DFT results

trigonal Gd₂Pd₆In [P-3m1], uniaxial strain ε = -0.75% along [0001] / DFT (PBEsol) (remark: doubtful) / density of states within about 0.2 eV of the Fermi level 0.387 states/eV per atom
rhombohedral CoPtCu₅ [R3m], (0001)-plane biaxial strain: +2.4%, cell clamped out of plane / r2SCAN meta-GGA / mean distance to the nearest neighbour 2.562 Å / shortest distance from Co to its first shell of neighbours 2.567 Å / longest distance from Co to its first shell of neighbours 2.653 Å
orthorhombic iron palladium (FePd) [Pmma] / DFT (PBEsol) / orbital moment of the most magnetic element 0.068 μB
monoclinic Sc₃CuPt [P2/m] / optB88-vdW / computed band gap 0.00 eV
CoCu7 [Fm-3m] / MS1 (remark: not the ground state) / density of states within about 0.2 eV of the Fermi level 0.332 states/eV per atom / spin polarisation near the Fermi level -10.21 % / largest spin moment on one atom 1.825 μB
trigonal MgBeHg₂Te₄ [P3m1] / PET-MAD-S 1.6 (machine-learned potential) / volume 31.8 Å³ per atom
TiNi4 [R-3m] / PET-OMat-S (machine-learned potential) (remark: without LO-TO splitting) / highest zone-center phonon 287 cm⁻¹
cubic IrRu₇ [Fm-3m] / r2SCAN meta-GGA / density of states within about 0.2 eV of the Fermi level 0.957 states/eV per atom
C6H16O4P2 [P-1] / rVV10 (remark: doubtful) / hole mass (harmonic mean over directions) 1.614 m_e
rhombohedral BaCu₄As₂ [R-3m] / r²SCAN-L / density of states within about 0.2 eV of the Fermi level 0.239 states/eV per atom
α-Ti [P63/mmc], +4.5% shear strain between [0001] and [11-20] / HSE06 hybrid DFT / computed band gap 0.00 eV; vs measured: unstrained Ti (P63/mmc): band gap 0 eV (a metal, no gap)
monoclinic CdPb₄Te₂Se₃ [Cm] / HSE06 hybrid DFT / volume 30.9 Å³ per atom
trigonal Cs₂LiCrBr₆ [P-3m1], spin spiral, turn angle 120° / LDA+U / computed band gap 1.61 eV
monoclinic Ag₄Au₅Cu [P2/m] / EAM (force field) / shear modulus (Hill average) 35.39 GPa / Young's modulus (Hill average) 98.02 GPa / Poisson's ratio (Hill average) 0.385 / longitudinal speed of sound in a polycrystal 3.543 km/s / transverse speed of sound in a polycrystal 1.534 km/s / elastic Debye temperature 203.3 K
HfV2SnS8 [P2/m] / rVV10 / volume 20.6 Å³ per atom
rhombohedral WMo₂Ni [R-3m] / r²SCAN+rVV10 / volume 14.6 Å³ per atom